HSE06-D3//r2SCAN+rVV10 gives C$_2$H$_4$ adsorbed on silicon (100)-(2×1) with one OH and one H on every dimer, the OH groups lined up on the same side of the row (coverage 0.85 per nm², reacted: 2 of its C on 1 Si, inserted into a surface bond, and in the surface 1 Si-Si bond opened) (remark: not checked against measurements; other products may be lower) a reactive chemisorption energy, gas-phase reference (negative = exothermic) of -1.42 eV.

rev-vdW-DF2//r2SCAN+rVV10 predicts that atomic N adsorbed on α-cristobalite SiO2(101) with 4.9 F per nm² (coverage 0.61 per nm², reacted: NO (with O from the surface, on Si)) (remark: not checked against measurements; other products may be lower) has a reactive chemisorption energy, gas-phase reference (negative = exothermic) of -1.08 eV.